First-principles data

Compound, Symmetry, System, Theory, Remark, Result
ZnGaInO4, -, "O primary knock-on atom (PKA), layered, Ga/Zn-ordered structure, axes b < a < c, bonded to 3 In and 1 Zn, 182-atom cell at 0 K, kicked along [-0.12 -1 0.98], 48° from pointing at a bonded neighbour, on a line that passes 0.6 Å from the Ga atom 4.5 Å ahead", r2SCAN molecular dynamics, "may be off, as a trajectory didn't conserve energy well", peak displacement of the struck atom (15.7 eV recoil) 3.82 Å
AlF3, -, "Al primary knock-on atom (PKA), α-AlF3 structure, bonded to 6 F, 176-atom cell at 0 K, kicked along [1 -0.81 -0.19 0.09], 38° from pointing at a bonded neighbour, on a line that passes 1.0 Å from the F atom 3.4 Å ahead", r2SCAN molecular dynamics, -, peak displacement of the struck atom (35.7 eV recoil) 3.77 Å; peak displacement of the struck atom (39.1 eV recoil) 3.78 Å; peak displacement of the struck atom (42.8 eV recoil) 3.65 Å
Si3N4, -, "N primary knock-on atom (PKA), β-Si3N4 structure, on a threefold axis, bonded to 3 Si, 182-atom cell at 0 K, kicked about 3° off [10-10], 6° from pointing at a bonded neighbour, on a line that passes 0.2 Å from the Si atom 1.7 Å ahead", r2SCAN molecular dynamics, -, peak displacement of the struck atom (11.9 eV recoil) 0.56 Å; peak displacement of the struck atom (14.3 eV recoil) 0.61 Å; peak displacement of the struck atom (17.2 eV recoil) 0.70 Å; peak displacement of the struck atom (20.6 eV recoil) 0.79 Å; peak displacement of the struck atom (24.8 eV recoil) 0.92 Å; peak displacement of the struck atom (29.7 eV recoil) 1.09 Å
AlSb, F-43m, "recoiling Sb atom, bonded to 4 Al, 144-atom cell at 0 K, kicked about 3° off [100], 52° from pointing at a bonded neighbour, on a line that passes 2.0 Å from the Al atom 4.7 Å ahead", r2SCAN molecular dynamics, -, peak displacement of the struck atom (6.91 eV recoil) 1.94 Å; peak displacement of the struck atom (8.29 eV recoil) 2.31 Å; peak displacement of the struck atom (9.95 eV recoil) 3.05 Å; peak displacement of the struck atom (11.9 eV recoil) 3.61 Å; peak displacement of the struck atom (13.1 eV recoil) 5.04 Å; peak displacement of the struck atom (14.3 eV recoil) 6.33 Å